DFT results

formula  system  functional  remark  result
V_P close to the coherent In0.5Ga0.5As/InP(001) heterointerface, In0.5Ga0.5As strained to InP  2.3 Å from interface 1 on the InP side, site with 4 In neighbors  HSE06 hybrid DFT  one site in one model; one charge is only metastable; this method missed its lab check; includes rebonding  vertical transition level relative to the valence band maximum of In0.5Ga0.5As, q = +2 → +1 0.24 eV; E_rel (q: +2 → +1, after the vertical transition) 0.72 eV; mass-weighted atomic displacement on charge capture or emission, ΔQ (+2/+1) 11.9 amu^½ Å
Ga substituting for As near the interface of Al2O3 on In0.5Ga0.5As(110)  3.1 Å into the In0.5Ga0.5As from interface 1, the upper (110) face of In0.5Ga0.5As against Al2O3, site bonded to 2 Ga + 2 In  HSE06 hybrid DFT  one site in one model; one charge is only metastable; this method missed its lab check  vertical transition level relative to the valence band maximum of In0.5Ga0.5As, q = -1 → -2 1.03 eV; E_rel (q: -1 → -2, after the vertical transition) 0.28 eV; mass-weighted atomic displacement on charge capture or emission, ΔQ (-1/-2) 3.8 amu^½ Å
As vacancy in the interfacial region of pseudomorphic In0.5Al0.5As on In0.5Ga0.5As(001)  9.5 Å into In0.5Ga0.5As from interface 2, local environment 2 Ga + 2 In  HSE06 hybrid DFT  one site in one model; one charge is only metastable; this method missed its lab check  vertical transition level relative to the valence band maximum of In0.5Ga0.5As, q = +1 → 0 1.21 eV; E_rel (q: +1 → 0, after the vertical transition) 0.43 eV; vertical transition level relative to the valence band maximum of In0.5Ga0.5As, q = 0 → +1 0.37 eV; E_rel (q: 0 → +1, after the vertical transition) 0.41 eV; mass-weighted atomic displacement on charge capture or emission, ΔQ (+1/0) 6.0 amu^½ Å